Calculated properties

Formula & Space group & System & Method & Remark & Result \\
\hline
an isolated pair of neutral S and Fe atoms & - & lowest electronic state found, relative to the separate atoms & scalar-relativistic LDA & not checked against measurements & interaction energy (1.8 Å apart) -4.826 eV \\
gas-phase dissociation TaCl4(NMe2) → TaCl3(NMe2) + Cl & - & - & PBE0-D3(BJ)//ωB97X-D3(BJ) & not checked against measurements & bond dissociation energy at 0 K 3.77 eV \\
Rh & Fm-3m & free-standing 1.1 nm thick (111) film, 5 atomic layers, with 8 Cl atoms/nm² adsorbed in an ordered layer on the top face & RPBE on rescaled r2SCAN geometries & - & density of states at the Fermi level (per atom of the conductor) 1.64 states/(eV atom) \\
acidic Si–C hydrolysis (cluster: Si(NH$_{2}$)$_{3}$-CH$_{2}$SiH$_{3}$, model for: SiCN, etchant: aq. H$_{3}$O⁺) & - & 3 added explicit waters, c(etchant) = 1 mol/L, along the associative path & ωB97M-V/SMD//B3LYP-D4 & this method missed its lab check & electronic energy of the reactant complex relative to the separated reactants -94.5 kJ/mol; electronic energy of the first transition state relative to the separated reactants (Si-O forms and 2 H transfers) -35.8 kJ/mol; electronic energy of the first intermediate relative to the separated reactants (adduct) -174.2 kJ/mol; electronic energy of the second transition state relative to the separated reactants (Si-O forms and 2 H transfers) -90.7 kJ/mol; electronic energy of the second intermediate relative to the separated reactants (adduct) -183.2 kJ/mol; electronic energy of the third transition state relative to the separated reactants (Si-C breaks and H transfer) -29.5 kJ/mol \\
anatase TiO2 with 4 Ta for Ti and 1 Ti vacancy in 16 formula units & - & lowest arrangement found, stress-free, space group C2 & DFT-PBEsol & not checked against measurements & lowest zone-center optical phonon (47-atom cell, no LO-TO splitting) 27 cm-1; highest zone-center optical phonon (47-atom cell, no LO-TO splitting) 1003 cm-1 \\
dehydrated a-SiO$_{2}$ (strained, exposed Si sites, 1.4 free OH nm⁻²) & - & C atom (bonded to 3 H and Si; C-Si 1.85 Å) of intact adsorbed SiMe2(NMe2)2, adsorbed at an areal density of 0.69/nm² & r2SCAN ΔSCF on r2SCAN+rVV10 geometries & its lab check passed, but had no case like this; one small patch, and a learned potential made the glass; the surface is metastable, as it has a lower form & core-level C 1s binding energy (from the vacuum level of the adsorbate-free surface, calibrated to one measured line) 290.75 eV \\
SiHCl2 adsorbed on Si-terminated tetragonal MoSi2(112) precovered with 16.9 Si per nm² & - & 1.24 nm² cell & r2SCAN+rVV10//rev-vdW-DF2 & the same calculation in rev-vdW-DF2 missed its lab check on clean surfaces; the surface itself rearranges; the layer rearranges into a lower form than its reference; the layer has a lower arrangement that the search missed & formation energy (against HCl(g), SiH4(g) and H2(g)) -2.79 eV \\
wurtzite GaN & P63mc & vacancy of Ga next to interstitial H, charge -1, spin 1/2, about C1 symmetry, nucleus: Ga with 4 N at 1.94 to 1.95 Å, 4.74 Å from the atom with the most spin & DD-PBE0 on HSE06 geometries & - & quadrupole coupling eQVzz/h of ⁶⁹Ga 2.27 MHz; net spin on the atom (in its Voronoi cell) 0.003 electrons \\
gaseous GeMeF3⁺ & - & doublet, cation of: trifluoro(methyl)germane & ωB97X-D3(BJ) & - & Ge-C distance 2.224 Å; Ge-F distance (center to ligand) 1.674 Å; C-Ge-F angle 101 degrees; F-Ge-F angle 116 degrees \\
Si$_{36}$N$_{22}$C$_{28}$H$_{54}$ model of a-SiCN:H at 39 at% H & - & reaction Si-H + H2O → Si-OH + H2 of one molecule with one Si-H bond, at one 1.48 Å bond picked for a low product, with the attacked Si bonded to 2 H, 1 N and 1 C, and the leaving H to 1 Si, at the transition state & r2SCAN+rVV10 & the glass is a bond-switching model & imaginary wavenumber with the rest of the glass held still 1140 cm-1; distance from the attacked Si to the leaving H 1.69 Å; distance from the attacked Si to the molecule's O 1.88 Å; distance from the molecule's O to the transferred H 1.17 Å; distance from the leaving H to the transferred H 1.10 Å \\
cubic W & Im$\bar{3}$m & substitutional Sb & RPBE + defect scattering theory & spin-orbit coupling would change it & residual resistivity in the dilute limit 8.22 μΩ cm per at.% \\
anatase-type TiO$_{2}$ with Zr occupying 4 of the Ti sites in 8 formula units & - & single quasirandom P21 supercell at zero stress, a ≤ b along the ideal anatase axes, single-domain state at 0 K with strain held fixed & DFT (LDA) & the same calculation in r2SCAN+rVV10 missed its lab check; functionals disagree on how polar it is & lowest principal static permittivity 17.7; middle principal static permittivity 89.6; highest principal static permittivity 96.8 \\
dissociative electron ionisation of an isolated IrO$_{4}$ molecule into IrO$_{3}$⁺, atomic oxygen and 2 outgoing electrons & - & - & B2GP-PLYP-D3(BJ)//ωB97X-D3(BJ) & not checked against measurements & thermochemical threshold energy at 0 K 13.04 eV \\
antipolar orthorhombic (Pbca) ZrO2 with Y on 6.25% of the cation sites and compensating vacancies on 1.56% of the O sites, with the dopants filling adjacent cation planes in turn, normal to the polar phase's c axis & - & Zr$_{30}$Y$_{2}$O$_{63}$ supercell, cell shape and volume relaxed to zero stress & r2SCAN+rVV10 & - & effective coordination number of Y 5.9; mean bond length of Y 2.233 Å; effective coordination number of Zr 6.8; mean bond length of Zr 2.149 Å; effective coordination number of O 3.4; mean bond length of O 2.151 Å \\
tetragonal (P42/nmc) ZrO2 with La on 12.5% of the cation sites, Si on 6.25% of the cation sites and compensating vacancies on 3.12% of the O sites & - & stress-free, one quasi-random Zr26La4Si2O62 cell & r2SCAN+rVV10 & the tetragonal cell is distorted, and is tetragonal only on average & effective coordination number of O 3.1; mean bond length of O 2.108 Å \\
CoSi$_{2}$(111) without adsorbates, its outer trilayer consisting of one Co plane between two Si planes & - & Ta atom (bonded to 5 N) of intact adsorbed Ta(NMe2)5, adsorbed at an areal density of 0.91/nm² & r2SCAN on r2SCAN+rVV10 geometries & at best metastable, as a reacted form is lower & Bader charge of Ta (ground state) 2.51 e; Bader charge of Ta (with the core hole, counting its charge) 2.10 e; adsorbate's gain of Bader electrons with the core hole (which overstates the charge transfer) 0.80 \\
Ca and Ti co-doped wurtzite GaN (8.33% and 8.33% of cation sites, respectively) & - & fully relaxed Ga$_{40}$Ca$_{4}$Ti$_{4}$N$_{48}$ supercell, one special quasi-random structure & r2SCAN+rVV10 & - & mean Born effective charge of Ga (perpendicular to c) 2.69 e; mean Born effective charge of Ga (along c) 2.81 e; mean Born effective charge of Ca (perpendicular to c) 2.18 e; mean Born effective charge of Ca (along c) 2.43 e; mean Born effective charge of Ti (perpendicular to c) 3.55 e; mean Born effective charge of Ti (along c) 4.04 e \\
a-HfO$_{2}$ (6.7 OH/nm²) & - & reaction O-H* + HfCp2Me2 → O-Hf(C5H5)Me2* + CpH (HfCp2Me2 = bis(cyclopentadienyl)dimethylhafnium) at a full inhibitor layer of acetylacetone (enol) (bound by Hacac + OH* → C5H7O2* + H2O; 3.3 per nm²), less one molecule per cell,, in-plane cell area 1.19 nm², pressure of the gas 10 Pa & transition-state theory on HSE06-D3(BJ)//r2SCAN+rVV10 & not checked against measurements; from a constrained structure, not a true saddle; one patch of a glass that a learned potential made; the final products' energy is unknown; with estimated vibrations & log10 of the net rate per site in s⁻¹, ignoring competing reactions (150 °C) -45.4; log10 of the net rate per site in s⁻¹, ignoring competing reactions (250 °C) -37.2; log10 of the net rate per site in s⁻¹, ignoring competing reactions (350 °C) -31.7 \\
gas-phase dissociation Mo(EtCp)(CO)⁺ → Mo(CO)⁺ + EtCp & - & - & ωB97M-V//ωB97X-D3(BJ) & not checked against measurements & dissociation energy at 0 K 4.10 eV \\
bare monoclinic ZrO2(-111) & - & etch step *Zr + *OH + HBr(g) → *Zr-Br + H2O(g) (HBr turning OH into H2O; once the site has reacted with 1 HBr), 1.33 nm² cell & r2SCAN+rVV10 & not checked against measurements & activation barrier (from the adsorbed state) 0.06 eV; transition-state energy (relative to the separated reactants) -0.38 eV; reverse barrier (from the adsorbed products) 0.49 eV; overall barrier (largest rise from any state to a later one, desorption included) 0.54 eV \\
amorphous indium zinc oxide with an atomic In:Zn ratio of 1:2 & - & O atom (bonded to 3 In; to 3 In and 1 Zn without the defect; 2.77 Å from the defect) at an O vacancy holding one H (charge +1; as H on metal; the missing O was bonded to 1 In and 3 Zn; nearest metals Zn at 1.6 Å, Zn at 2.3 Å, In at 2.3 Å, Zn at 2.9 Å and Zn at 3.6 Å) & DFT (r2SCAN) & not checked against measurements; a learned potential made the glass; includes a lasting rearrangement of the glass; without the cell's charged background, about 0.2 eV higher per unit of positive charge; with the core hole its sign may differ & initial-state O 1s binding-energy shift (relative to its element's mean in the defect-free film) -0.03 eV; initial-state O 1s binding-energy shift (relative to the same atom without the defect) -0.14 eV \\
reaction [Ni(OH)(H$_{2}$O)$_{5}$]²⁺ ⇌ [Ni(OH)$_{2}$(H$_{2}$O)$_{4}$]⁺ + H⁺ in aqueous solution & - & - & LC-ωPBE-D3(BJ)/SMD//B3LYP-D4 with no outer waters and a literature proton hydration energy & the same calculation in ωB97M-V/SMD missed its lab check; the method's mean absolute error on like measurements is 4.1 log units; a ligand is largely a radical, so the oxidation state is only formal & pKa at 25 °C 2.9 \\
amorphous Si$_{2}$N$_{2}$O with NH$_{2}$, OH and NH surface densities of 1.7, 3.4 and 3.4 nm⁻², respectively & - & etch step (*NH)2(*O)Si(OH) + HF(g) → (*NH)2(*O)SiF + H2O(g) (HF replacing OH, with a neighbouring group of the surface as the proton's relay), at the Si atom initially bonded to two O (1.62, 1.66 Å) and two N (1.70, 1.73 Å), 1.62 Å bond cleaved, 1.18 nm² surface cell & r2SCAN+rVV10 & its edge-sharing tetrahedra may be unusually reactive; one patch of a glass that a learned potential made; one site of one small amorphous model; the surface is metastable, as it has a lower form & zero-point correction to the reaction energy (from the separated reactants to the separated products) 0.01 eV \\
clean Ge(001) 2×1 & - & reaction As (second layer) + Ge (top layer) → As (top layer) + Ge (second layer) (direct exchange between the top two layers; the two bonded atoms swap places directly, with no adatom or vacancy to help), slab model with a 2.56 nm² lateral cell & r2SCAN+rVV10 & - & zero-point correction to the activation barrier -0.02 eV; zero-point correction to the reaction energy 0.01 eV \\